orthorhombic KTi2F7 (space group Amm2, orthorhombic) by r2SCAN+U => average volume per atom 16 Å³/atom
CsBi2Br7 (space group Pnma) by HSEsol => average volume per atom 36 Å³/atom
tetragonal HoCo2Ge2 (space group I4/mmm, tetragonal) by DFT-PBE => E_form -0.6 eV/atom
tetragonal K4Na2Os2O11 (space group P4mm, tetragonal) by DFT (r2SCAN) => calculated Eg 0.6 eV
Ga4As2O9 (space group P321) by r2SCAN+rVV10 => bulk modulus B0 63 GPa
tetragonal ordered AgIn0.5Ga0.5S2 (space group I-4, tetragonal) by r2SCANh => calculated lowest direct bandgap 1.84 eV, calculated density 4.77 g cm⁻³, decomposition energy (negative if stable) 0 meV atom⁻¹
orthorhombic PbSnS2 (space group Pmc2_1, orthorhombic) by HSEsol => net magnetization 0.0 μB per atom
tetragonal SrYCuH6 (space group I4mm, tetragonal) by r2SCANh => net magnetization 0.0 μB per atom